## Ca12SnSi3O4 [Im-3m]
SCAN results
remark: doubtful: it includes the strain energy of another functional's geometry
alloy formation enthalpy from the Pm-3m parent compounds Ca3SnO and Ca3SiO: 2.485 meV atom⁻¹